Computed values

Rb2Pb2S3 (rubidium lead sulfide) (I2_13) / hybrid DFT (HSE06) / computed smallest valence-to-conduction band separation at the same k-point: 2.21 eV
Sn2Mg3P4Te (P1) / r2SCAN, averaged at 300 K / direction-averaged hole mass: 0.64 m_0
CaPbF4 (P4/mmm) / DFT (r2SCAN) / ρ_calc: 5.84 g/cc / crystal binding energy relative to isolated atoms: 4.78 eV/atom
TaAl2B6 (P6/mmm), no spin / DFT (PBE) / V/N: 8.8 Å3/atom